DFT results

Formula & Symmetry & System & Functional & Remark & Result & measured \\
\hline
trigonal intermetallic CoPdNi$_{4}$ & P3m1, No. 156 & +2.4% [11$\bar{2}$0] uniaxial strain & HISS & doubtful: the cell isn't fully relaxed & net magnetization 1.04 μB/atom & - \\
RbCd2BO3Br2 & R32 & - & HISS & - & cell volume per atom 27.2 Å^3/atom & - \\
trigonal NbHfS$_{2}$Te$_{2}$ & P3m1, No. 156 & - & PET-MAD-S 1.6 (machine-learned potential) & doubtful: it includes the strain energy of another functional's geometry & E$_{form}$ -1.10 eV/atom & - \\
trigonal Ga$_{3}$InN$_{3}$Sb & P3m1, No. 156 & - & PET-MAD-S 1.6 (machine-learned potential) & doubtful: the cell is unstable against strain in DFT & bulk elastic modulus 71 GPa & - \\
monoclinic MoGeO$_{2}$ & C2/m, No. 12 & (010) biaxial strain, ε$_{∥}$ = -3%, ε$_{⊥}$ = 0 & MGGAC & - & density of electronic states g(E) within roughly 0.2 eV on either side of the Fermi level 0.312 states/eV per atom; average v$_{F}$ 6.815 10⁵ m/s & - \\
tetragonal AlP (aluminum phosphide) & P4$_{2}$/mnm, No. 136 & (100) in-plane biaxial strain of -1.5% & evGW@r²SCAN & - & theoretical bandgap energy 2.94 eV & unstrained AlP (phase not stated): band gap = 2.45 eV (approximate) \\
tetragonal intermetallic Ca$_{2}$La$_{2}$Ru & P4/mmm, No. 123 & - & HSE06 hybrid DFT & - & density of electronic states g(E) within roughly 0.4 eV on either side of the Fermi level 0.746 states/eV per atom & - \\
ScLiS2 & R-3m & - & r2SCAN meta-GGA & - & E$_{form}$ -1.85 eV/atom & - \\
monoclinic intermetallic Ba$_{3}$Mg$_{2}$ZnCu$_{6}$ & C2/m, No. 12 & - & HSE06 hybrid DFT & doubtful: it includes the strain energy of another functional's geometry & BaMgCu$_{2}$–BaZnCu$_{2}$ mixing energy (R$\bar{3}$m endmembers as reference) 3.264 meV atom⁻¹ & - \\
hexagonal intermetallic Ba$_{5}$Mg & P$\bar{6}$2m, No. 189 & - & DFT-LDA & doubtful: it includes the strain energy of another functional's geometry & E$_{form}$ 0.03 eV/atom & - \\
tetragonal FeMo$_{5}$Ge$_{2}$ (iron molybdenum germanide) & P$\bar{4}$m2, No. 115 & - & r²SCAN+rVV10 & - & net magnetization 0.32 μB/atom & - \\
monoclinic Mn$_{3}$MgSTe$_{3}$ & C2, No. 5 & - & PBEsol+DMFT & - & maximum PM-phase persistent d-shell moment 4.791 μ_B; largest instantaneous d-shell magnetic moment 4.813 μ_B & - \\